DFT results

V2PdAu5 (I4/mmm) by HSEsol -> computed band gap 0.00 eV
VMo4 (R-3m), (0001) surface, 4.5 Å film by r²SCAN+SOC -> work function 3.69 eV
GeS (R3m), (11-20) surface, 11.3 Å film by PET-OMAD-S (machine-learned potential) -> surface energy 0.31 J/m2
tetragonal Al5Co2CuRu2(110) slab (P4/mmm), slab thickness = 8.4 Å by HSE06 hybrid DFT -> work function 4.83 eV
tetragonal AuCuSi2Sr(100) slab (I-4m2), slab thickness = 6.4 Å by DFT (PBEsol) (remark: doubtful) -> density of states within about 0.2 eV of the Fermi level 0.386 states/eV per atom
tetragonal InIr4Se8 (I-4m2) by optB88-vdW -> density of states within about 0.4 eV of the Fermi level 0.508 states/eV per atom
CsMgBr3 (P63/mmc), neutral Br interstitial, 30-atom cell, from the pure elements by DFT-LDA (remark: doubtful: it includes the strain energy of another functional's geometry) -> formation energy 0.52 eV
KNa2Sb (Fm-3m), (110) surface, 8.2 Å film by rev-vdW-DF2 (remark: doubtful: it includes the strain energy of another functional's geometry) -> surface energy 0.46 J/m2
orthorhombic C2Ge3Si3 (Pmm2), neutral silicon monovacancy (site 1 of 3), cell size N_atoms = 32 by rSCAN -> density of states within about 0.4 eV of the Fermi level 0.111 states/eV per atom
tetragonal Ag3Zr2(100) slab (P4/nmm), slab thickness = 5.2 Å by DFT (PBEsol) -> work function 3.90 eV
tetragonal Ni4PdPt3(110) slab (P4mm), slab thickness = 5.7 Å by r2SCAN meta-GGA (remark: doubtful) -> density of states within about 0.2 eV of the Fermi level 0.917 states/eV per atom
orthorhombic Bi2S2Se(010) slab (Immm), slab thickness = 11.1 Å by LAK (remark: doubtful: it includes the strain energy of another functional's geometry) -> surface energy 0.16 J/m2
tetragonal CaNb2O8Zr (I-4m2) by QSGW -> computed band gap 6.18 eV
delafossite AgInO2, manganese atom occupying an indium lattice site, substitution level 1/7 by r2SCAN meta-GGA -> substitution energy -0.34 eV
rhombohedral GaIn6P7 (R3), tin atom occupying a phosphorus lattice site (site 3 of 3), substitution level 1/14 by r2SCAN meta-GGA -> lattice constant a 10.99 Å, lattice constant c 10.26 Å, mean distance from the doped site to its 4 nearest neighbours 2.705 Å, change in volume per atom 2.529 %
tetragonal AsSc4Te3(100) slab (I4/mmm), slab thickness = 8.5 Å by r2SCAN meta-GGA -> work function 3.18 eV
monoclinic BaMoO4 (C2/c), silicon atom occupying a molybdenum lattice site, substitution level 1/4 by DFT (PBEsol) -> net spin moment of the cell 2 μB, largest spin moment on one atom 0.407 μB
monoclinic MoO6Si2(001) slab (C2/c), slab thickness = 4.9 Å by DFT (PBEsol) -> surface energy 1.84 J/m2
tetragonal Ag4Ge8HfNb3 (I4mm) by PET-OMat-S (machine-learned potential) -> bulk modulus 113 GPa
tetragonal FeMg6O8V (P4/mmm), neutral magnesium monovacancy (site 3 of 3), cell size N_atoms = 32 by DFT (PBEsol) -> density of states within about 0.4 eV of the Fermi level 0.354 states/eV per atom, spin polarisation near the Fermi level 5.62 %, net spin moment of the cell 12.13 μB, largest spin moment on one atom 3.400 μB
trigonal Ga2Pd2ScY(11-20) slab (P-3m1), slab thickness = 8.8 Å by PET-OMat-S (machine-learned potential) -> surface energy 1.35 J/m2
monoclinic Pd3SiSr (C2/m), platinum atom occupying a palladium lattice site (12-fold site), substitution level 1/18 by HSE06 hybrid DFT -> density of states within about 0.4 eV of the Fermi level 0.298 states/eV per atom
tetragonal AuHfPt2(110) slab (P4/mmm), slab thickness = 7.3 Å by HSE06 hybrid DFT (remark: doubtful: it includes the strain energy of another functional's geometry) -> surface energy 1.46 J/m2
tetragonal GaMoNbTi (P4mm), neutral niobium on the titanium site, cell size N_atoms = 32 by HSEsol -> density of states within about 0.4 eV of the Fermi level 0.344 states/eV per atom